First-principles data

ordered MoS₁.₅Te₀.₅ (P3m1), Se_Te center, on 1 of 4 sublattice sites; LDA (remark: doubtful: it includes the strain energy of another functional's geometry); substitution energy -1.0 eV
Ge₂MnTe₄ (R3m), ultrathin sheet, 1 monolayer; LDA; magnetic moment 0.4 μ_B/atom